Computed values

Ti6GaSn (Pmm2) | vdW-DF-C09 (remark: doubtful: it includes the strain energy of another functional's geometry) | formation energy: -0.31 eV atom⁻¹
PtSnMoSe6 (P3m1) | vdW-DF-C09 (remark: doubtful: it includes the strain energy of another functional's geometry) | formation energy: -0.31 eV atom⁻¹
MnSn2O2Cl2 (C2/m), spins parallel | LDA+U | net magnetic moment μ: 0.71 μ_B/atom
Hg6Cu (R-3m) | vdW-DF3-opt1 | formation energy: 0.13 eV atom⁻¹